{"formula": "β-phase Ga₂O₃ (C2/m) at a doping level of 3.2×10²¹ cm⁻³ (Zr substituting for 8.33% of the Ga atoms)", "case": "ordered array of neutral impurities, 6 nearest-neighbor O, pure host's r2SCAN lattice, spin-orbit coupling neglected", "xc": "LAK on r2SCAN geometries", "remark": "not checked against measurements", "mean energy of the second-lowest Zr d level in the conduction band (above the valence band edge) [eV]": 5.66, "bottom of the second-lowest Zr d level in the conduction band (above the valence band edge) [eV]": 5.29, "top of the second-lowest Zr d level in the conduction band (above the valence band edge) [eV]": 5.99, "filling of the second-lowest Zr d level in the conduction band [%]": 0.0, "share on Zr of the second-lowest Zr d level in the conduction band [%]": 70}